Simulation summary

Within r2SCAN+rVV10, a surface Ru atom (bonded to 2 H and 9 Ru; level with the adsorbate-free surface's top heavy atom; one of 3 alike) beside reacted Ta(NtBu)(NEt2)3 (turned into C16H40N4Ta (with H from the slab, with no bond to the surface)) on Ru(0001)-(1×1)-H with H in all fcc hollows (coverage 0.63 per nm²) (remark: other products may be lower) is found to have a shortest Ru–H bond of 1.88 angstrom, a longest Ru–H bond length of 1.90 angstrom, a shortest Ru–Ru bond of 2.59 angstrom and a largest bond length d(Ru–Ru) of 2.72 angstrom.